Relaxed structures from a DFT study of O on C's site at the Si core of the Frank partial of vacancy type in SiC (P63mc)

They can include metastable forms and reference structures, such as a clean host or a free molecule. Learned potentials proposed many of the starting structures, and made any amorphous part.

The defect in the dipole's cell (C359OSi360, charge -2), relaxed in r2SCAN:
720
Lattice="15.9459 -19.0004 0.0069 16.0182 19.0004 0.1043 0 0 12.3107" pbc="T T T"
C 14.194 -6.485 0.043
Si 24.798 -8.028 0.067
C 19.479 -6.543 0.059
Si 15.98 -5.927 0.056
Si 21.234 -5.855 0.064
C 16.025 -4.058 0.083
C 21.244 -3.993 0.075
C 10.704 -3.708 0.059
Si 17.79 -3.435 0.082
Si 12.544 -3.336 0.087
Si 22.979 -3.291 0.073
C 17.861 -1.565 0.102
C 23.118 -1.391 0.077
Si 16.124 -0.935 0.121
Si 21.329 -0.887 0.089
O 20.994 0.785 0.1
C 16.108 0.929 0.138
Si 19.481 1.517 0.11
C 8.985 2.867 0.112
C 14.291 3.411 0.137
C 19.521 3.37 0.104
Si 10.73 3.75 0.14
Si 21.306 3.889 0.094
Si 16.034 4.054 0.119
C 10.688 5.609 0.106
Si 7.119 5.751 0.063
C 16.011 5.927 0.102
Si 12.458 6.38 0.105
Si 17.779 6.557 0.093
C 7.129 7.658 0.063
C 12.468 8.258 0.09
Si 10.661 8.691 0.083
Si 15.995 9.075 0.083
C 10.663 10.571 0.069
C 12.683 -1.51 0.161
Si 10.973 -0.869 0.217
Si 14.379 1.55 0.172
C 11.033 0.92 0.273
Si 9.215 1.025 0.386
Si 6.35 0.228 1.224
C 7.994 -3.322 1.407
Si 4.454 -2.309 1.427
C 4.491 -0.359 1.355
C 16.789 -16.752 1.49
C 18.623 -14.199 1.526
C 13.244 -14.032 1.52
Si 15.036 -13.487 1.525
Si 20.408 -13.516 1.549
C 15.049 -11.566 1.546
C 9.735 -11.099 1.528
Si 13.29 -10.82 1.542
C 7.945 -8.394 1.507
Si 11.514 -8.148 1.541
C 6.163 -5.681 1.481
Si 7.967 -5.23 1.465
C 2.627 -2.905 1.46
Si 0.788 0.323 1.454
C 6.349 2.286 1.48
Si 2.665 2.878 1.48
C 20.405 -11.586 1.573
Si 18.61 -10.993 1.562
C 18.599 -9.094 1.577
C 13.268 -8.926 1.554
C 23.925 -8.741 1.603
Si 16.831 -8.453 1.573
Si 22.119 -8.297 1.592
C 16.843 -6.564 1.593
C 22.116 -6.432 1.601
C 11.517 -6.264 1.555
Si 18.61 -5.931 1.6
Si 13.337 -5.831 1.584
Si 23.863 -5.694 1.605
C 18.642 -4.059 1.618
C 13.392 -3.981 1.622
C 23.834 -3.878 1.607
Si 15.178 -3.417 1.627
Si 20.395 -3.392 1.616
Si 9.813 -3.012 1.601
Si 25.474 -2.935 1.606
C 29.11 -2.93 1.603
C 20.481 -1.527 1.625
Si 24.196 -1.044 1.617
Si 18.718 -0.941 1.646
C 30.904 -0.305 1.586
C 25.293 0.473 1.601
Si 27.183 0.53 1.599
C 27.382 2.527 1.613
Si 29.191 3.025 1.608
Si 8.035 3.311 1.626
Si 23.911 3.787 1.628
Si 18.659 4.032 1.645
C 8.03 5.222 1.613
C 23.941 5.642 1.623
C 13.371 5.843 1.647
C 18.649 5.912 1.627
Si 25.763 5.996 1.626
Si 9.778 6.103 1.638
Si 15.128 6.536 1.639
Si 20.433 6.471 1.621
C 9.798 7.987 1.624
Si 7.983 8.382 1.604
C 15.123 8.422 1.625
C 20.423 8.367 1.614
Si 23.995 8.71 1.62
Si 13.33 8.947 1.625
Si 18.662 9.062 1.616
C 13.318 10.846 1.612
C 18.644 10.966 1.606
Si 11.509 11.313 1.608
Si 22.202 11.404 1.605
Si 16.86 11.628 1.608
C 11.493 13.227 1.602
C 16.842 13.552 1.596
Si 13.214 14.099 1.601
Si 18.637 14.169 1.586
Si 14.969 16.758 1.585
C 15.267 -1.553 1.661
Si 13.542 -0.914 1.696
C 13.554 0.927 1.722
C 18.673 0.921 1.655
Si 16.943 1.558 1.672
C 11.675 3.324 1.689
C 22.128 3.287 1.659
C 16.898 3.435 1.656
Si 13.408 3.992 1.673
C 9.943 -1.18 1.787
Si 11.819 1.508 1.785
Si 22.465 1.452 1.926
C 8.757 -0.07 2.036
C 7.278 -0.564 2.607
Si 7.177 -2.515 2.901
Si 3.563 0.304 2.93
C 14.051 -16.69 3.04
Si 15.875 -16.099 3.035
Si 8.847 -7.856 3.045
C 8.83 -5.953 3.021
Si 5.311 -4.954 3.013
C 5.343 -3.007 2.975
C 1.721 -0.326 2.978
C 3.589 2.237 3.009
Si 5.404 2.909 3.029
C 15.921 -14.17 3.06
Si 17.716 -13.555 3.069
Si 12.395 -13.289 3.063
C 17.722 -11.634 3.094
C 12.396 -11.373 3.079
Si 15.945 -10.967 3.09
Si 21.267 -10.88 3.12
Si 10.641 -10.573 3.07
C 15.937 -9.071 3.106
C 21.253 -8.993 3.126
C 10.602 -8.677 3.075
Si 14.178 -8.364 3.1
Si 19.474 -8.43 3.121
Si 24.798 -8.028 3.143
C 14.193 -6.486 3.12
C 19.479 -6.544 3.137
C 24.797 -6.16 3.143
Si 15.98 -5.928 3.134
Si 21.235 -5.855 3.141
Si 10.658 -5.573 3.093
Si 26.515 -5.24 3.146
C 10.704 -3.708 3.136
C 26.481 -3.315 3.145
Si 28.153 -2.314 3.141
C 28.077 -0.266 3.139
Si 29.958 0.354 3.13
C 5.386 4.873 3.08
Si 7.119 5.751 3.14
C 7.129 7.658 3.14
C 10.663 10.571 3.147
C 21.304 10.836 3.144
C 15.975 10.979 3.149
Si 14.174 11.557 3.149
Si 19.539 11.577 3.143
C 14.147 13.497 3.14
C 19.527 13.5 3.127
Si 15.927 14.188 3.134
C 15.904 16.116 3.123
Si 17.725 16.749 3.103
C 16.024 -4.059 3.161
C 21.247 -3.993 3.152
Si 17.79 -3.437 3.162
Si 12.544 -3.335 3.165
Si 22.989 -3.298 3.151
C 17.859 -1.568 3.181
C 12.683 -1.51 3.238
C 23.142 -1.413 3.159
Si 16.124 -0.935 3.199
Si 21.344 -0.906 3.18
C 16.104 0.929 3.212
C 21.235 0.902 3.225
Si 24.508 1.29 3.154
Si 19.536 1.541 3.195
Si 14.377 1.551 3.247
C 8.985 2.867 3.19
C 24.753 3.13 3.168
Si 26.568 3.338 3.159
C 14.29 3.411 3.213
C 19.494 3.412 3.184
Si 10.731 3.75 3.218
Si 21.268 3.953 3.181
Si 16.034 4.054 3.196
C 26.626 5.267 3.162
C 10.688 5.609 3.184
C 21.284 5.829 3.164
C 16.012 5.928 3.177
Si 23.083 6.312 3.163
Si 12.459 6.38 3.183
Si 17.78 6.558 3.168
C 23.079 8.195 3.158
C 12.469 8.258 3.167
C 17.771 8.454 3.157
Si 10.661 8.691 3.161
Si 21.325 8.938 3.153
Si 15.995 9.075 3.16
Si 10.974 -0.869 3.295
C 11.034 0.92 3.351
Si 9.215 1.025 3.463
Si 6.35 0.228 4.301
C 4.491 -0.359 4.433
Si 7.967 -5.23 4.543
C 7.995 -3.322 4.484
C 2.627 -2.905 4.537
Si 4.454 -2.309 4.505
Si 0.786 0.323 4.531
C 16.789 -16.752 4.567
C 18.623 -14.199 4.603
C 13.245 -14.032 4.599
Si 15.037 -13.487 4.604
Si 20.408 -13.516 4.626
C 15.049 -11.566 4.625
C 9.736 -11.097 4.606
Si 18.61 -10.994 4.639
Si 13.291 -10.819 4.621
C 13.268 -8.925 4.634
C 7.945 -8.392 4.585
Si 11.514 -8.148 4.619
C 11.517 -6.264 4.632
C 6.163 -5.681 4.558
C 6.349 2.286 4.557
Si 2.664 2.877 4.557
C 20.405 -11.586 4.651
C 18.599 -9.094 4.654
C 23.925 -8.742 4.68
Si 16.83 -8.455 4.651
Si 22.119 -8.298 4.67
C 16.841 -6.567 4.67
C 22.116 -6.434 4.679
Si 18.608 -5.935 4.678
Si 13.337 -5.831 4.661
Si 23.864 -5.697 4.683
C 18.638 -4.066 4.696
C 13.392 -3.981 4.699
C 23.837 -3.884 4.688
Si 15.178 -3.416 4.704
Si 20.391 -3.403 4.697
Si 9.813 -3.012 4.679
Si 25.477 -2.939 4.688
C 29.108 -2.929 4.68
C 15.267 -1.553 4.739
C 20.471 -1.554 4.708
Si 24.203 -1.052 4.696
Si 18.722 -0.934 4.719
C 30.9 -0.305 4.664
C 25.278 0.476 4.697
Si 27.177 0.532 4.683
C 18.657 0.925 4.723
Si 16.94 1.559 4.745
C 27.384 2.527 4.692
Si 29.192 3.025 4.689
Si 8.036 3.311 4.704
C 22.103 3.344 4.716
C 16.89 3.438 4.734
Si 23.894 3.779 4.703
Si 18.646 4.045 4.722
C 8.03 5.222 4.691
C 23.941 5.643 4.699
C 13.372 5.843 4.724
C 18.643 5.924 4.709
Si 25.761 5.997 4.703
Si 9.778 6.103 4.716
Si 15.129 6.536 4.716
Si 20.426 6.488 4.702
C 9.799 7.987 4.702
Si 7.984 8.382 4.682
C 15.124 8.423 4.702
C 20.42 8.379 4.694
Si 23.996 8.713 4.697
Si 13.331 8.947 4.703
Si 18.66 9.066 4.695
C 13.318 10.846 4.69
C 18.642 10.968 4.684
Si 11.509 11.313 4.685
Si 22.202 11.405 4.682
Si 16.859 11.63 4.685
C 11.492 13.227 4.679
C 16.841 13.553 4.674
Si 13.213 14.099 4.678
Si 18.637 14.169 4.664
Si 14.968 16.758 4.663
Si 13.543 -0.914 4.773
C 13.555 0.928 4.8
Si 22.19 1.466 4.777
C 11.675 3.324 4.767
Si 13.409 3.992 4.751
C 9.944 -1.179 4.864
Si 11.819 1.509 4.863
C 8.758 -0.07 5.113
C 7.278 -0.564 5.684
Si 7.177 -2.515 5.979
Si 3.562 0.304 6.008
C 14.054 -16.689 6.118
Si 15.876 -16.099 6.113
C 15.922 -14.17 6.138
Si 17.716 -13.555 6.146
Si 12.386 -13.298 6.141
Si 10.64 -10.572 6.147
Si 8.847 -7.855 6.123
C 8.83 -5.953 6.099
Si 5.311 -4.955 6.091
C 5.343 -3.007 6.053
C 1.721 -0.326 6.056
C 3.589 2.237 6.087
Si 5.403 2.909 6.106
C 17.722 -11.634 6.172
C 12.391 -11.379 6.156
Si 15.946 -10.967 6.168
Si 21.267 -10.88 6.198
C 15.937 -9.071 6.184
C 21.253 -8.994 6.204
C 10.602 -8.676 6.153
Si 14.179 -8.363 6.178
Si 19.474 -8.431 6.199
Si 24.799 -8.029 6.222
C 14.193 -6.485 6.198
C 19.479 -6.546 6.215
C 24.798 -6.162 6.223
Si 15.98 -5.927 6.212
Si 21.235 -5.86 6.22
Si 10.658 -5.573 6.171
Si 26.515 -5.242 6.225
C 16.024 -4.058 6.238
C 21.247 -4.002 6.231
C 10.704 -3.708 6.214
Si 17.79 -3.435 6.238
Si 12.544 -3.335 6.242
Si 22.986 -3.3 6.228
C 26.484 -3.319 6.225
Si 28.153 -2.316 6.22
C 23.136 -1.418 6.233
Si 21.335 -0.897 6.245
C 28.073 -0.266 6.219
Si 29.957 0.355 6.209
Si 24.376 1.266 6.231
C 24.713 3.099 6.236
Si 26.541 3.314 6.233
Si 21.261 3.965 6.249
C 5.386 4.873 6.157
C 26.612 5.25 6.24
Si 7.119 5.751 6.218
C 21.281 5.839 6.243
Si 23.083 6.314 6.238
Si 17.777 6.563 6.248
C 7.13 7.658 6.218
C 23.079 8.198 6.236
C 12.469 8.257 6.245
C 17.77 8.458 6.237
Si 10.661 8.691 6.239
Si 21.325 8.942 6.233
Si 15.995 9.076 6.239
C 10.663 10.571 6.225
C 21.304 10.838 6.223
C 15.974 10.98 6.227
Si 14.174 11.558 6.226
Si 19.539 11.578 6.221
C 14.146 13.497 6.218
C 19.527 13.501 6.205
Si 15.926 14.188 6.212
C 15.903 16.116 6.2
Si 17.724 16.749 6.181
C 17.859 -1.566 6.257
C 12.683 -1.509 6.316
Si 16.125 -0.933 6.276
C 16.104 0.931 6.293
C 21.183 0.914 6.256
Si 19.502 1.544 6.265
Si 14.378 1.551 6.327
C 8.985 2.867 6.267
C 14.288 3.412 6.293
C 19.486 3.419 6.26
Si 10.731 3.75 6.296
Si 16.032 4.054 6.275
C 10.689 5.609 6.261
C 16.011 5.929 6.257
Si 12.46 6.379 6.261
Si 10.974 -0.869 6.372
C 11.034 0.92 6.429
Si 9.216 1.025 6.541
Si 6.35 0.228 7.379
C 4.491 -0.359 7.51
C 16.789 -16.752 7.645
C 6.163 -5.681 7.637
Si 7.967 -5.23 7.621
C 7.995 -3.322 7.562
C 2.627 -2.905 7.615
Si 4.454 -2.309 7.582
Si 0.786 0.323 7.609
C 6.349 2.286 7.635
Si 2.664 2.877 7.635
C 18.623 -14.199 7.681
C 13.245 -14.032 7.676
Si 15.037 -13.487 7.68
Si 20.408 -13.516 7.704
C 15.049 -11.566 7.702
C 20.405 -11.586 7.729
C 9.736 -11.097 7.683
Si 18.61 -10.994 7.717
Si 13.291 -10.819 7.697
C 18.599 -9.094 7.733
C 13.268 -8.925 7.71
Si 16.83 -8.455 7.729
C 7.945 -8.392 7.663
Si 22.119 -8.298 7.749
Si 11.514 -8.148 7.697
C 16.841 -6.567 7.748
C 11.517 -6.264 7.71
Si 13.337 -5.831 7.739
C 30.9 -0.305 7.741
Si 22.191 1.465 7.735
Si 18.637 14.169 7.741
Si 14.968 16.758 7.741
C 23.925 -8.742 7.759
C 22.116 -6.434 7.759
Si 18.608 -5.935 7.755
Si 23.864 -5.697 7.762
C 18.638 -4.066 7.773
C 13.392 -3.981 7.777
C 23.837 -3.884 7.766
Si 15.178 -3.416 7.781
Si 20.391 -3.403 7.77
Si 9.813 -3.012 7.756
Si 25.477 -2.937 7.764
C 29.108 -2.929 7.758
C 15.266 -1.553 7.817
C 20.471 -1.554 7.781
Si 24.201 -1.05 7.768
Si 18.722 -0.934 7.794
C 25.277 0.476 7.763
Si 27.177 0.532 7.764
C 18.657 0.925 7.813
Si 16.94 1.559 7.828
C 27.384 2.527 7.766
Si 29.192 3.025 7.764
Si 8.036 3.311 7.782
C 11.675 3.324 7.846
C 22.103 3.344 7.781
C 16.89 3.438 7.814
Si 23.893 3.779 7.774
Si 13.409 3.992 7.83
Si 18.646 4.046 7.798
C 8.03 5.222 7.769
C 23.94 5.643 7.776
C 13.372 5.843 7.803
C 18.643 5.925 7.789
Si 25.761 5.997 7.78
Si 9.778 6.103 7.793
Si 15.129 6.536 7.795
Si 20.426 6.489 7.782
C 9.799 7.987 7.779
Si 7.984 8.382 7.76
C 15.124 8.423 7.781
C 20.42 8.379 7.774
Si 23.997 8.713 7.775
Si 13.331 8.947 7.781
Si 18.66 9.066 7.774
C 13.318 10.846 7.767
C 18.642 10.969 7.763
Si 11.509 11.313 7.763
Si 22.202 11.405 7.761
Si 16.859 11.63 7.763
C 11.492 13.227 7.758
C 16.841 13.553 7.751
Si 13.213 14.099 7.756
C 9.944 -1.18 7.942
Si 13.543 -0.914 7.851
C 13.555 0.928 7.879
Si 11.819 1.509 7.941
C 8.758 -0.07 8.191
C 7.278 -0.564 8.762
C 5.343 -3.007 9.13
Si 7.177 -2.515 9.056
C 1.721 -0.326 9.133
Si 3.563 0.304 9.085
C 14.051 -16.69 9.196
Si 15.875 -16.099 9.191
C 15.921 -14.17 9.216
Si 17.716 -13.555 9.224
Si 12.394 -13.289 9.218
C 12.395 -11.373 9.234
Si 15.945 -10.967 9.246
Si 10.641 -10.573 9.225
C 10.602 -8.677 9.231
Si 8.847 -7.856 9.201
C 8.83 -5.953 9.178
Si 10.658 -5.573 9.248
Si 5.311 -4.954 9.169
C 3.589 2.237 9.164
Si 5.404 2.909 9.184
C 5.386 4.873 9.235
C 17.722 -11.634 9.25
Si 21.267 -10.88 9.276
C 15.937 -9.071 9.262
C 21.253 -8.993 9.282
Si 14.178 -8.364 9.256
Si 19.474 -8.43 9.277
Si 24.798 -8.028 9.3
C 14.193 -6.486 9.276
C 19.479 -6.544 9.293
C 24.798 -6.16 9.302
Si 15.98 -5.928 9.289
Si 21.235 -5.856 9.298
Si 26.515 -5.24 9.304
C 16.024 -4.059 9.316
C 21.247 -3.993 9.31
C 10.704 -3.708 9.292
Si 17.79 -3.437 9.314
Si 12.544 -3.335 9.32
Si 22.989 -3.298 9.305
C 26.481 -3.315 9.305
Si 28.153 -2.314 9.299
C 17.859 -1.568 9.333
C 23.142 -1.413 9.308
Si 21.344 -0.906 9.309
C 28.078 -0.266 9.299
Si 29.958 0.354 9.287
C 21.232 0.901 9.289
Si 24.503 1.29 9.309
Si 19.535 1.541 9.336
C 8.985 2.867 9.345
C 24.753 3.13 9.304
Si 26.567 3.337 9.306
C 19.494 3.413 9.335
Si 21.267 3.954 9.317
C 26.625 5.267 9.318
C 10.689 5.609 9.339
Si 7.119 5.751 9.296
C 21.284 5.83 9.321
C 16.012 5.928 9.337
Si 23.083 6.312 9.313
Si 12.459 6.38 9.339
Si 17.78 6.558 9.329
C 7.129 7.658 9.296
C 23.079 8.195 9.313
C 12.469 8.258 9.323
C 17.771 8.454 9.317
Si 10.661 8.691 9.316
Si 21.325 8.938 9.312
Si 15.995 9.075 9.317
C 10.663 10.571 9.303
C 21.304 10.836 9.302
C 15.975 10.979 9.305
Si 14.174 11.557 9.304
Si 19.539 11.577 9.299
C 14.147 13.497 9.295
C 19.527 13.501 9.283
Si 15.927 14.188 9.289
C 15.904 16.116 9.278
Si 17.725 16.749 9.258
C 12.683 -1.509 9.394
Si 16.124 -0.935 9.354
C 16.104 0.929 9.373
Si 14.377 1.551 9.406
C 14.29 3.411 9.372
Si 10.731 3.75 9.374
Si 16.035 4.054 9.354
Si 10.974 -0.869 9.45
C 11.034 0.92 9.507
Si 9.216 1.025 9.619
Si 6.35 0.228 10.456
C 7.995 -3.322 10.64
C 4.491 -0.359 10.588
Si 22.471 1.458 10.57
C 16.789 -16.752 10.722
C 7.945 -8.394 10.741
C 6.163 -5.681 10.714
Si 7.968 -5.23 10.698
C 2.627 -2.905 10.693
Si 4.454 -2.309 10.66
Si 0.788 0.323 10.686
C 6.349 2.286 10.713
Si 2.665 2.878 10.713
C 18.623 -14.199 10.759
C 13.244 -14.032 10.754
Si 15.036 -13.487 10.759
Si 20.408 -13.516 10.782
C 15.049 -11.566 10.781
C 20.405 -11.586 10.806
C 9.736 -11.098 10.761
Si 18.61 -10.993 10.795
Si 13.29 -10.82 10.777
C 18.599 -9.094 10.81
C 13.268 -8.926 10.79
C 23.925 -8.741 10.836
Si 16.831 -8.453 10.806
Si 22.119 -8.297 10.826
Si 11.514 -8.148 10.775
C 16.843 -6.564 10.826
C 22.116 -6.432 10.836
C 11.517 -6.264 10.788
Si 18.61 -5.931 10.833
Si 13.337 -5.831 10.817
Si 23.863 -5.694 10.84
C 23.834 -3.879 10.847
Si 9.813 -3.012 10.834
Si 25.475 -2.936 10.846
C 29.11 -2.93 10.836
Si 24.2 -1.046 10.846
C 30.904 -0.305 10.819
Si 27.183 0.53 10.846
C 27.382 2.527 10.846
Si 29.191 3.026 10.844
C 22.128 3.29 10.836
Si 23.911 3.788 10.848
C 8.03 5.222 10.846
Si 7.983 8.382 10.837
C 13.318 10.846 10.845
C 18.644 10.966 10.84
Si 11.509 11.313 10.841
Si 22.202 11.404 10.838
Si 16.86 11.629 10.841
C 11.492 13.227 10.835
C 16.842 13.552 10.829
Si 13.214 14.099 10.834
Si 18.637 14.169 10.819
Si 14.969 16.758 10.818
C 18.642 -4.059 10.85
C 13.392 -3.981 10.855
Si 15.178 -3.417 10.859
Si 20.395 -3.392 10.85
C 15.267 -1.553 10.894
C 20.48 -1.528 10.865
Si 13.542 -0.914 10.929
Si 18.717 -0.94 10.867
C 25.295 0.472 10.858
C 18.671 0.921 10.881
Si 16.941 1.559 10.902
Si 8.035 3.311 10.859
C 11.675 3.324 10.923
C 16.898 3.435 10.894
Si 13.408 3.992 10.907
Si 18.659 4.032 10.876
C 23.942 5.643 10.853
C 13.371 5.843 10.88
C 18.649 5.912 10.871
Si 25.764 5.997 10.857
Si 9.778 6.103 10.871
Si 15.128 6.536 10.873
Si 20.433 6.472 10.864
C 9.798 7.987 10.857
C 15.123 8.422 10.859
C 20.423 8.367 10.854
Si 23.995 8.71 10.853
Si 13.33 8.947 10.859
Si 18.662 9.062 10.853
C 9.943 -1.18 11.02
C 13.554 0.928 10.957
Si 11.819 1.508 11.019
C 8.757 -0.07 11.269
C 7.278 -0.564 11.84
Si 7.176 -2.515 12.134
Si 5.311 -4.954 12.246
C 5.343 -3.007 12.208
C 1.722 -0.326 12.211
Si 3.563 0.304 12.163
C 3.589 2.237 12.242
C 14.054 -16.69 12.273
Si 15.876 -16.099 12.268
C 15.922 -14.17 12.293
Si 17.716 -13.555 12.302
Si 12.384 -13.302 12.296
C 17.722 -11.634 12.328
C 12.388 -11.382 12.311
Si 15.946 -10.967 12.323
Si 10.639 -10.573 12.303
C 15.937 -9.07 12.339
C 10.602 -8.677 12.308
Si 14.179 -8.363 12.333
Si 8.847 -7.856 12.279
C 8.831 -5.954 12.255
Si 10.658 -5.573 12.326
Si 5.403 2.909 12.261
C 5.386 4.873 12.313
Si 17.725 16.749 12.336
Si 21.266 -10.88 12.353
C 21.253 -8.993 12.36
Si 19.474 -8.429 12.354
C 24.798 -6.16 12.378
Si 26.516 -5.24 12.381
C 26.484 -3.315 12.381
Si 28.156 -2.315 12.376
C 28.087 -0.266 12.374
Si 29.963 0.354 12.364
Si 24.347 1.243 12.387
C 24.699 3.081 12.391
Si 26.536 3.303 12.388
C 26.606 5.242 12.395
C 21.294 5.786 12.398
Si 23.085 6.305 12.394
C 23.077 8.19 12.391
C 17.77 8.453 12.392
Si 21.326 8.938 12.388
C 21.304 10.835 12.378
C 15.975 10.978 12.382
Si 14.175 11.557 12.382
Si 19.54 11.577 12.376
C 14.147 13.496 12.373
C 19.528 13.5 12.361
Si 15.927 14.188 12.367
C 15.904 16.116 12.355
